Calculated properties

| Compound | Space group | System | Functional | γ_surf [J m-2] |
|---|---|---|---|---|
| Fe2Pd6Au | Fmmm | (010)-oriented surface, 11.4 Å film | r²SCAN | 1.56 |